Simulation summary

1. indium impurity at the CSL Σ3 (111)[1-10] symmetric tilt boundary in face-centred cubic copper, 1 solute atom per 0.66 nm²: r2SCAN meta-GGA (remark: this method missed its lab check) segregation energy at the most stable site, relative to a substitutional site in bulk Cu (negative = favorable segregation) 0.01 eV